EuGe2 (P-3m1): calculated and measured properties

Lattice constant c: calculated: PBEsol 4.514 Å | lab: 4.998 Å (EuGe2 type, powder X-ray diffraction); 4.995 Å (hexagonal, EuGe2 type)
Density: calculated: r2SCAN 6.91 g/cm³; PBE 6.86 g/cm³; PBEsol 7.364 g/cm³ | lab: 6.67 g/cm³ (hexagonal, EuGe2 type, pycnometry)
Lattice constant a: calculated: PBEsol 4.14 Å | lab: 4.102 Å (hexagonal, EuGe2 type); 4.095 Å (EuGe2 type, powder X-ray diffraction)